Computed values

B on Al's site next to Ca on Al's site in wurtzite AlN (P63mc) (charge +1, spin 1, about C1 symmetry, nucleus: Al with 4 N at 1.83 to 1.91 Å, 1.91 Å from the atom with the most spin) was studied in r2SCAN on HSE06 geometries (remark: the isotropic part lacks core polarization), where its isotropic ²⁷Al hyperfine coupling a equals -13.4 MHz and its axial ²⁷Al hyperfine coupling b (A∥ = a + 2b) equals 0.56 MHz.